Simulation summary

Ba2Sb3AsBi2 in P1
functional: PET-OMat-S (machine-learned potential)
volume per atom: 36.8 Å3/atom

KNa3C4N4 in Fmm2, #42
functional: DFT (PBEsol)
volume per atom: 17.2 Å3/atom